Calculated properties

Formula; System; Theory; Remark; Result
a single Pt adatom at a B step (with a triangular microfacet) of Cu(111); -; transition-state theory on PBEsol with r²SCAN+rVV10's prefactor; "the same calculation in r2SCAN+rVV10 missed its lab check on barriers; the adatom is metastable, as it's lower once it enters or rearranges the surface"; "k_hop,down per path (T = 25 °C) 2.8e-05 s⁻¹; k_hop,down per path (T = 100 °C) 0.063 s⁻¹; k_hop,down per path (T = 250 °C) 420 s⁻¹; k_hop,down per path (T = 400 °C) 56000 s⁻¹"
low-density a-InGaZnO₄ (ρ = 4.75 g/cm³); "Zn atom (bonded to 4 O; 3.80 Å from the defect) at interstitial H (charge -1; as H on metal; nearest metals In at 1.7 Å, Zn at 3.2 Å, Ga at 3.4 Å, Ga at 3.7 Å and Zn at 3.8 Å)"; r²SCAN; "not checked against measurements; a learned potential made the glass; usually not the lowest form at this charge; without the cell's charged background, about 0.2 eV higher per unit of positive charge; with the core hole its sign may differ"; "initial-state Zn 1s core-level shift (CLS) from the mean Zn binding energy in the defect-free film -0.69 eV; ΔEB(Zn 1s, initial state) with respect to the same site in the defect-free cell -0.17 eV"
2-atom Mo cluster on Cl-covered Si(100)-(2×1), each dimer atom bearing one Cl; lowest-energy isomer located, incl. any surface reaction; HSE06+D3(BJ)//r²SCAN+rVV10; "the same calculation in r2SCAN+rVV10 missed its lab check; may include a change of the surface itself; it reacts with the surface, and a lower structure may well be missing"; mean adsorption energy per atom relative to free atoms (positive = exothermic) 3.81 eV
gaseous BH(PH3); name: hydrido(phosphine)boron; PBE0-D3(BJ)//ωB97X-D3(BJ); -; E(singlet) − E(triplet) 0.32 eV